Simulation summary

When an ultrathin sheet of tantalum molybdenum selenide (TaMoSe4) (-1.2% in-plane biaxial strain) is calculated with PBE+rVV10L, the density of states within about 0.2 eV of the Fermi level is 0.629 states/eV per atom.

We ran PBEsol on CdS3SeZn3 (R3m, No. 160) (+3% biaxial strain in (0001), no Poisson relaxation) (remark: without LO-TO splitting) and found that its highest zone-center phonon frequency is 278 cm⁻¹.

We ran PBEsol on an ultrathin sheet of BrCd2IP2Sn2 (remark: doubtful) and found that its electron affinity is 4.39 eV.

When As3Nb2P5W2 (Cm, No. 8) (ε_[010] = +1%, uniaxial) is calculated with PBEsol, the volume is 15.9 Å³ per atom.

We ran r²SCAN on CNSiZr (P4/mmm, No. 123) and found that its elastic constant C13 is 84.77 GPa, its elastic constant C33 is 318.8 GPa, its elastic constant C44 is 104.7 GPa, its Poisson's ratio (Hill average) is 0.205, its longitudinal speed of sound in a polycrystal is 8.826 km/s and its transverse speed of sound in a polycrystal is 5.375 km/s.

When cobalt palladium nickel silicide (CoPd3Ni2Si3) (I-4m2, No. 119) (under 6 GPa) is calculated with PBEsol, the volume is 13.6 Å³ per atom.

We ran rev-vdW-DF2 on chromium thiophosphate (CrPS4) (C2/m, No. 12) (spin-restricted) and found that its density is 3.361 g/cm³ and its mean distance to the nearest neighbour is 2.228 Å. As measured, CrPS4 (C2) has a density of 2.88 g/cm³ (directly measured density).

We ran MACE-MPA-0 (machine-learned potential) on Al4PAs2Sb (Pmm2) (-0.5% uniaxial strain along [001]) and found that its volume is 24.0 Å³ per atom.

When P8Si3Zr3 (P-6, No. 174) (under 20 GPa) is calculated with r²SCAN, the density of states within about 0.4 eV of the Fermi level is 0.342 states/eV per atom.

When BiMnPdSb (P3m1, No. 156) (-1.5% biaxial strain parallel to (0001)) is calculated with PBEsol, the density of states within about 0.4 eV of the Fermi level is 0.614 states/eV per atom, the largest spin moment on one atom is 3.274 μB, the energy relative to the unstrained cell is 2.344 meV/atom and the mean in-plane stress, positive in tension is -1.159 GPa.

We ran PBE+D3(BJ) on CIPSe (CuInP2Se6) (P-31c, No. 163) and found that its volume is 22.7 Å³ per atom.

When the Li-La-Bi compound Li3LaBi2 (P-3m1, No. 164) (-1% biaxial strain parallel to (0001)) is calculated with RPBE (remark: without LO-TO splitting), the highest zone-center phonon frequency is 344 cm⁻¹.

We ran PBE on Be2Cd2SeTe3 (R3m, No. 160) (remark: without LO-TO splitting) and found that its highest zone-center phonon frequency is 504 cm⁻¹.

We ran GFN1-xTB (tight binding) on AsIn4P3 (Amm2, No. 38) (remark: without LO-TO splitting) and found that its highest zone-center phonon frequency is 330 cm⁻¹.

When the Mn-Fe-Pd-Ni compound MnFePdNi5 (Amm2, No. 38) (+3% biaxial strain in (001), no Poisson relaxation) is calculated with PBE, the mean distance to the nearest neighbour is 2.535 Å, the shortest distance from Ni to its first shell of neighbours is 2.505 Å and the longest distance from Ni to its first shell of neighbours is 2.706 Å.

When an ultrathin sheet of barium bismuth telluride (BaBi2Te4) is calculated with PBE0@PBE, the ionization potential is 6.40 eV.